DFT results

| Crystal | Symmetry | System | Functional | m_Cd at the TS [Bohr magnetons] | Saddle-point relaxation volume [Å^3] | Shortest Cd–C separation in the transition-state geometry [angstrom] | Shortest Cd–Ta separation in the transition-state geometry [angstrom] |
|---|---|---|---|---|---|---|---|
| Ta2C (tantalum hemicarbide) | No. 164 | vacancy-mediated Cd diffusion, substitutional on the Ta site, paired with V_Ta | r²SCAN | 0 | 0.5 | 2.41 | 2.83 |